DFT results

## monoclinic HfO2 [P21/c], interstitial B, net spin 1 μB at charge -2 and 0 μB at charge -3, in a metastable form at charge -3
HSE06 results
remark: one charge is never the lowest (negative U)
transition level ε(2−/3−) measured from the VBM: 4.81 eV
transition level ε(2−/3−) measured down from the CBM: 0.91 eV

## 4H-SiC, Na atom occupying a Si lattice site, on the 2a site with 4 C neighbours at a mean 1.88 Å
r²SCAN with HSE06 band edges results
remark: an unsure finite-size correction; the host's gap may be too narrow
transition level ε(2−/3−) measured from the VBM: 2.33 eV
transition level ε(2−/3−) measured down from the CBM: 0.81 eV

## beta-Si₃N₄, H–O complex (Hᵢ–Oᵢ), net spin 1 μB at charge -2 and 0 μB at charge -3, in a metastable form at charge -3
HISS results
remark: one charge is never the lowest (negative U); the pair isn't bound at some charges; this method missed its lab check
transition level ε(2−/3−) measured from the VBM: 6.37 eV
transition level ε(2−/3−) measured down from the CBM: 0.25 eV

## InGaZnO₄ [P2/m], Ga vacancy, with its cations ordered, net spin 1 μB at charge -2 and 0 μB at charge -3
r2SCAN results
remark: one charge is never the lowest (negative U); the same atoms are lower as another defect; less sure for a partly filled level; this method missed its lab check
transition level ε(2−/3−) measured from the VBM: 0.98 eV
transition level ε(2−/3−) measured down from the CBM: 0.81 eV

## ordered Sc₀.₁₂₅Al₀.₈₇₅N [Cm], Ru atom occupying an Al lattice site, an ordered alloy, on the 2a site with 4 N neighbours at a mean 1.91 Å
DD-RSH-CAM results
remark: less sure for a partly filled d or f shell; the carriers may be the host's own; a charge may not be stable
transition level ε(3+/2+) measured from the VBM: 0.43 eV
transition level ε(3+/2+) measured down from the CBM: 5.58 eV

## alpha-Al₂O₃ [R3̄c], Al vacancy, net spin 2 μB at charge -1 and 1 μB at charge -2, in a metastable form at charge -1
r2SCAN results
remark: less sure for a partly filled level; this method missed its lab check
transition level ε(−/2−) measured from the VBM: 0.97 eV
transition level ε(−/2−) measured down from the CBM: 6.18 eV

## ordered Hf₀.₅Zr₀.₅O₂ [Cmmm], As interstitial defect
G0W0 from r²SCAN + r²SCAN relaxation energies results
remark: a lower state may be missing; the guest may have taken a host atom's site; an unsure finite-size correction; the host's gap may be too narrow; not converged with the cell's size; not checked against measurements
transition level ε(5+/3+) measured from the VBM: 2.15 eV

## wurtzite AlN [P63mc], Ru on Al's site, in its lowest form at each charge
r2SCAN results
remark: not checked against measurements
transition level ε(+/0) measured from the VBM: 2.32 eV
pressure coefficient of the energy separation from the VBM up to the (+1/0) level: 5 meV/GPa
d[EC − ε(+1/0)]/dP: 37 meV/GPa